At the r2SCAN+rVV10 level, KBi2CuS4 in #36 shows an energy of formation of -0.7 eV/atom. At the r2SCAN+rVV10 level, the (0001) surface plane of silicon(IV) selenide (SiSe2) in #164 shows an ionization energy of 6.0 eV. According to r2SCAN+rVV10, Ca5Zr3F22 in #18 has a shear modulus of 43 GPa and a Young's modulus of 113 GPa. At the DFT (r2SCAN) level, the (001) surface of Sc2PdAg in P4/mmm shows a surface energy of 1.3 J/m2. According to DFT (r2SCAN), MnFe3Si4 in #146 has a largest atomic moment of 2.23 μB, a magnetisation of 0.68 T, a size of the spin polarisation at Fermi level of 80 % and a lead of parallel spins over the best other order of 12 meV per magnetic atom. At the DFT (r2SCAN) level, tetragonal La-4310 shows an energy of formation of -2.7 eV/atom. At the DFT (r2SCAN) level, a (104)-oriented TmNi2Ge2 surface in #139 (ISPIN = 1) shows a surface energy of 1.3 J/m2. At the DFT (r2SCAN) level, Mn2Co3Ga in #65 shows a net moment of 1.4 μB/atom. At the DFT (r2SCAN) level, a neutral O vacancy in NaHgAsO4 in Cmcm shows a change of the net moment by a vacancy of 0.00 μB. At the DFT (r2SCAN) level, the (11-23) surface of Cd5Te4S in R3m shows a surface energy of 0.3 J/m2. At the hybrid DFT (HSE06) level, Bi2TiO5 in #36 shows a calculated least direct gap of 3.90 eV, a calculated band gap with spin-orbit coupling of 3.60 eV, a density of 7.07 g/cm³ and an energy above competing phases of -8 meV/atom. According to the study of a defect (r2SCAN, against HSE06's band edges), Y-site Cu in orthorhombic yttrium molybdate in #60 has a defect's formation energy in mid-gap, under the growth that favours it of 1.92 eV.